Computed values

Ag3TaSSe3 (R3m) by HSE06 hybrid DFT => calculated band gap 2.51 eV